Calculated properties

molybdenum monocarbide (11-20) (P-6m2) on HZO(10-2) (P21) [ferroelectric hafnia (210)] was studied in r2SCAN+rVV10 with HSE06 band edges (remark: this method failed a lab check: a barrier's change between two metals on one substrate), where its electron barrier height equals 1.80 eV and its hole barrier height equals 3.92 eV.

Within r2SCAN+rVV10 with HSE06 band edges, F-43m ZnS(110) on F-43m BeSe(110) is found to have a valence band offset Ev(ZnS) − Ev(BeSe) of -0.540 eV and a conduction band offset Ec(ZnS) − Ec(BeSe) of -0.471 eV.

a zirconium diboride (0001) (P6/mmm)/aluminum(111) (Fm-3m) stack was studied in r2SCAN+rVV10, where its ideal work of separation (W_sep) equals 3.56 J/m^2, its minimum distance across the interface d_min equals 2.75 angstrom and its work function of ZrB2 minus that of Al equals 0.576 eV.

Within r2SCAN+rVV10 with HSE06 band edges, monolayer MoSi2N4 contacted by tantalum diselenide (remark: this method failed a lab check: a barrier's change between two contacts, against spectra) is found to have an electron barrier height of 1.88 eV and a hole barrier height of 0.497 eV.

an indium arsenide (110) (F-43m)/gadolinium oxide (110) (Ia-3) stack was studied in r2SCAN+rVV10, where its ideal work of separation (W_sep) equals 0.670 J/m^2, its minimum distance across the interface d_min equals 2.16 angstrom and its interfacial dipole equals 1.78 eV.

Within r²SCAN, amorphous Al0.9Er0.1O1.5 on GaN (remark: a learned potential made the glass) is found to have a gate dielectric density of 3.66 g/cm3 and an ε_inf (insulator) of 2.78.

Within r2SCAN+rVV10, P63/mmc RhTe(10-11) on Pnma SrZnO2(001) (remark: this method failed a lab check: work of separation) is found to have an ideal work of separation (W_sep) of 1.04 J/m^2.

a BaPd(010) (Cmcm)/beryllium sulfide (110) (F-43m) stack was studied in r2SCAN+rVV10 (remark: this method failed a lab check: work of separation), where its ideal work of separation (W_sep) equals 0.429 J/m^2.

Fm-3m Cu(100) on Cmc21 Y3GaO6(110) was studied in r2SCAN+rVV10 (remark: this method failed a lab check: work of separation), where its ideal work of separation (W_sep) equals 0.978 J/m^2.

Within r2SCAN+rVV10, a copper(111) (Fm-3m)/platinum silicide (011) (Pnma) stack is found to have an ideal work of separation (W_sep) of 2.79 J/m^2, a minimum distance across the interface d_min of 2.20 angstrom and a work function of Cu minus that of PtSi of -0.0669 eV.

a Pt2Si3(0001) (P63/mmc)/CaMg2As2(0001) (P-3m1) stack, fit 2 was studied in r2SCAN+rVV10, where its minimum distance across the interface d_min equals 2.46 angstrom and its interfacial dipole equals 1.35 eV.

Within r²SCAN, YAs on BP(110) is found to have an interfacial energy per unit area (γ_int) of 1.91 J/m^2.

Within r2SCAN+rVV10, a chromium(110)/zirconium silicate (101) (zircon type) stack (remark: this method failed a lab check: a work of adhesion's change between two substrates) is found to have a separation work of 1.47 J/m^2, a work of adhesion (capped at twice the metal surface energy) of 1.47 J/m^2 and a contact angle θ of 122 degrees.

a CoPt(001) (P4/mmm)/magnesium cyanamide (01-12) (R-3m) stack was studied in r2SCAN+rVV10, where its minimum distance across the interface d_min equals 2.05 angstrom and its interfacial dipole equals 1.06 eV.

Within r2SCAN+rVV10 with HSE06 band edges, strontium germanate (11-1) (C2/c) deposited on lithium chloride (100) (Fm-3m) is found to have a valence band offset Ev(SrGeO3) − Ev(LiCl) of -0.219 eV and a conduction band offset Ec(SrGeO3) − Ec(LiCl) of -2.84 eV.

Aea2 Si2CN4(100) on Fm-3m SrF2(110) was studied in r2SCAN+rVV10 with HSE06 band edges, where its valence band offset Ev(Si2CN4) − Ev(SrF2) equals 3.17 eV and its conduction band offset Ec(Si2CN4) − Ec(SrF2) equals -0.137 eV.

Within r2SCAN+rVV10, a palladium sulfide (001) (P42/m)/magnesium oxide (100) (Fm-3m) stack is found to have an ideal work of separation (W_sep) of 0.757 J/m^2, a minimum distance across the interface d_min of 2.21 angstrom and an interfacial dipole of 1.24 eV.

P63/mmc K3Sb(0001) on 4H SiC(10-10), fit 3 was studied in r2SCAN+rVV10, where its ideal work of separation (W_sep) equals 1.17 J/m^2, its minimum distance across the interface d_min equals 2.77 angstrom and its interfacial dipole equals -3.98 eV.

WSe2 on HfNI was studied in HSE06 with r2SCAN's spin-orbit shift, where its computed band gap of HfNI equals 1.37 eV and its computed band gap of WSe2 equals 1.72 eV.

barium zirconate (100) (Pm-3m) deposited on Sr3As4(110) (Fdd2) was studied in r2SCAN+rVV10 with HSE06 band edges, where its valence band offset Ev(BaZrO3) − Ev(Sr3As4) equals -3.00 eV and its conduction band offset Ec(BaZrO3) − Ec(Sr3As4) equals 0.549 eV.

AlSiP (space group P3m1) was studied in r²SCAN, where its computed electronic band gap equals 1.29 eV.

Within r2SCAN with hybrid band edges, an a-Si0.6Nb0.4O1.6N0.4/gallium nitride stack (remark: a learned potential made the glass; this method failed a lab check: barrier for electrons) is found to have a conduction band offset Ec(Si0.6Nb0.4O1.6N0.4) − Ec(GaN) of 1.51 eV.

ruthenium diphosphide (010) (Pnnm) deposited on rubidium iodide (110) (Fm-3m) was studied in r2SCAN+rVV10 with HSE06 band edges, where its valence band offset Ev(RuP2) − Ev(RbI) equals 1.03 eV and its conduction band offset Ec(RuP2) − Ec(RbI) equals -2.53 eV.

a tantalum carbide (100) (Fm-3m)/niobium triselenide (10-1) (P21/m) stack was studied in r2SCAN+rVV10, where its ideal work of separation (W_sep) equals 0.754 J/m^2, its minimum distance across the interface d_min equals 2.64 angstrom and its work function of TaC minus that of NbSe3 equals -1.10 eV.

1L-HfSSe/1L-tin monosulfide was studied in r2SCAN+rVV10 with HSE06 band edges, where its conduction band offset Ec(HfSSe) − Ec(SnS) equals -1.61 eV.

titanium aluminide (101) (P4/mmm) on RbAgO(101) (I4/mmm) was studied in r2SCAN+rVV10 with HSE06 band edges (remark: this method failed a lab check: a barrier's change between two metals on one substrate), where its electron barrier height equals 0.575 eV and its hole barrier height equals 2.31 eV.

a cobalt(0001) (P63/mmc)/AuZn(111) (Pm-3m) stack was studied in r2SCAN+rVV10, where its ideal work of separation (W_sep) equals 2.90 J/m^2, its minimum distance across the interface d_min equals 2.45 angstrom and its work function of Co minus that of AuZn equals 0.237 eV.

Within r2SCAN+rVV10 with HSE06 band edges, gallium phosphate (10-10) (P3121) deposited on magnesium silicon nitride (010) (Pna21) is found to have a valence band offset Ev(GaPO4) − Ev(MgSiN2) of -1.39 eV and a conduction band offset Ec(GaPO4) − Ec(MgSiN2) of -0.267 eV.

a RbErS2(10-14) (R-3m)/gallium arsenide (110) (F-43m) stack, fit 3 was studied in r2SCAN+rVV10, where its ideal work of separation (W_sep) equals 0.572 J/m^2, its minimum distance across the interface d_min equals 2.39 angstrom and its interfacial dipole equals -1.64 eV.

xenon(111) (Fm-3m) deposited on boron(10-11) (R-3m) was studied in r2SCAN+rVV10 with HSE06 band edges, where its valence band offset Ev(Xe) − Ev(B) equals -3.92 eV and its conduction band offset Ec(Xe) − Ec(B) equals 0.999 eV.

Within r2SCAN+rVV10, P63/mmc InGaO3(11-20) on Fm-3m MgO(100) is found to have an ideal work of separation (W_sep) of 1.05 J/m^2, a minimum distance across the interface d_min of 2.19 angstrom and an interfacial dipole of 0.681 eV.

rubidium bromide (110) (Fm-3m) deposited on silicon(100) (Fd-3m), fit 4 was studied in r2SCAN+rVV10 with HSE06 band edges, where its valence band offset Ev(RbBr) − Ev(Si) equals -3.02 eV and its conduction band offset Ec(RbBr) − Ec(Si) equals 1.23 eV.